{"formula": "the gas-phase oxidative addition Ir(Me-amd)(CO)2 + CH3OH → IrH(Me-amd)(CH3O)(CO)2", "case": "Me-amd: N,N'-dimethylacetamidinate", "xc": "ωB97M-V//ωB97X-D3(BJ)", "remark": "this method missed its lab check on activation energies", "Δ‡H at 298 K (singlet PES, referenced to separated reactants) [kJ mol⁻¹]": 150.2}